## Hf2Pt3Au intermetallic (P4mm, No. 99)
DFT (r2SCAN) results
orbital-resolved DOS at E_F for Hf 5d (eV⁻¹ per Hf atom): 0.35
orbital-resolved DOS at E_F for Pt 5d (eV⁻¹ per Pt atom): 0.10
orbital-resolved DOS at E_F for Au 5d (eV⁻¹ per Au atom): 0.022

## potassium cerium thorium telluride KCeThTe6 (Amm2, No. 38)
r²SCAN+rVV10 results
V/N: 35 Å^3/atom

## Zr6RhGe2 (P-62m)
DFT (r2SCAN) results
Drude plasma energy ħΩ_p: 3.22 eV
√⟨v_F²⟩: 2.54 ×10⁵ m/s
resistivity–mean free path product (ρλ): 12.9 ×10⁻¹⁶ Ω m²
lowest free-carrier plasma energy: 2.52 eV
highest plasma frequency ω_p in any direction: 4.29 eV
ρλ along the most favorable axis: 7.85 ×10⁻¹⁶ Ω m²

## AlLaO8P2 (P-3, No. 147)
DFT (r2SCAN) results
calculated direct gap E_g^dir: 5.01 eV

## V14CrIr intermetallic (Cmmm, No. 65)
DFT (r2SCAN) results
orbital-resolved DOS at E_F for V 3d (eV⁻¹ per V atom): 1.08
orbital-resolved DOS at E_F for Cr 3d (eV⁻¹ per Cr atom): 0.86
orbital-resolved DOS at E_F for Ir 5d (eV⁻¹ per Ir atom): 0.22

## ordered Rb2ZnSn0.5Ge0.5 (Amm2, No. 38)
DFT (r2SCAN) results
first-neighbor distance r(Zn–Ge): 2.39 Å
first-neighbor distance r(Zn–Sn): 2.59 Å
Rb–Rb nearest-neighbor distance: 3.64 Å
first-neighbor distance r(Rb–Ge): 3.76 Å

## Ba2IrCu (Amm2)
DFT (r2SCAN) results
first-neighbor distance r(Ir–Cu): 2.46 Å
first-neighbor distance r(Ba–Ir): 3.05 Å
first-neighbor distance r(Ba–Cu): 3.09 Å

## zinc manganese vanadium oxide Zn2MnV3O8 (C2/m, No. 12)
r²SCAN+U results
volume magnetization μ_0M: 0.47 T

## barium tantalum selenide Ba3Ta2Se9 (P21/c, No. 14)
r²SCAN+rVV10 results
formation energy per atom: -1.5 eV/atom

## Ba2CuFO2 (R-3m, No. 166)
DFT (r2SCAN) results
electron mass m* in the basal (ab) plane: 1.0 m0
electron effective mass along [001]: 1.6 m0

## rubidium lithium strontium chloride RbLiSrCl4 (P21/m, No. 11)
r²SCAN+rVV10 results
average electron effective mass: 0.46 m0

## BaInBi3 intermetallic (Pmn21, No. 31)
r²SCAN+rVV10 results
electric field gradient (EFG) V_zz at barium nuclei: 5.00 ×10²¹ V/m²
asymmetry parameter η of the Ba EFG tensor: 0.23
magnitude of C_Q(Ba): 28.5 MHz
highest-frequency Ba NQR line: 14.4 MHz
electric field gradient (EFG) V_zz at indium nuclei: -4.32 ×10²¹ V/m²
asymmetry parameter η of the In EFG tensor: 0.42